{"compound": "α-cristobalite SiO2(101) with 4.9 single silanols per nm²", "system": "band of the Si-O stretch of OH bonded to Si (mixed with the bend of OH bonded to Si; motion of the slab's own bonds; 8 modes per cell) at the reacting site before the step O-H* + HfCl4 → O-HfCl3* + HCl, 1.6 nm² cell", "method": "r2SCAN+rVV10", "remark": "not checked against measurements", "absolute IR intensity A per cell (E-field perpendicular to the surface) [km/mol]": 620}
{"compound": "β-Si3N4(0001) with 6.0 NH2 and 6.0 NH per nm²", "system": "band of the Si-N stretch of NH2 bonded to Si (3 modes per cell) at the reacting site before the step N-H* + Si(nPr)(OMe)3 → N-Si(nPr)(OMe)2* + MeOH, 1.5 nm² cell", "method": "PBEsol", "remark": "not checked against measurements", "absolute IR intensity A per cell (E-field perpendicular to the surface) [km/mol]": 54}